DFT results

Compound & Symmetry & Case & Theory & Calculated E$_{g}$ [eV] & observed \\
\hline
1:2 ordered perovskite barium magnesium niobium oxide & - & at 10 GPa & HSE06@PBE & 4.7 & - \\
2H-carborundum & No. 186 & - & HSE06@PBE & 3.2 & band gap = 3.2 eV (2H) \\
CdCuS$_{2}$ & No. 115 & at 4 GPa & DFT (PBE) & 0.0 & - \\
Al$_{2}$BiLaO$_{6}$ & No. 155 & +2% biaxial strain in the (0001) plane & HSE06@PBE & 3.8 & - \\
Na2AgBi3S6 & C2/m & +1% biaxial strain in the (001) plane & DFT (PBE) & 0.9 & - \\
Cr$_{3}$WO$_{8}$ & No. 6 & -1.5% biaxial strain in the (001) plane & revPBE & 0.0 & - \\
Ag2In & P63/mmc & - & vdW-DF & 0.0 & - \\
SrZnOsO4 & I4mm & - & HSE06 hybrid DFT & 0.0 & - \\
Al$_{3}$NiPt & No. 156 & at 4 GPa & DFT-LDA & 0.0 & - \\
magnesium monoxide (MgO) & - & atomically thin sheet & revPBE & 3.7 & - \\
gallium monosulfide (GaS) & - & atomically thin sheet, on the lattice of GaSe & HSE06@PBE & 2.1 & - \\
SnIn$_{2}$CuO$_{6}$ & No. 187 & - & HSE06 hybrid DFT & 0.0 & - \\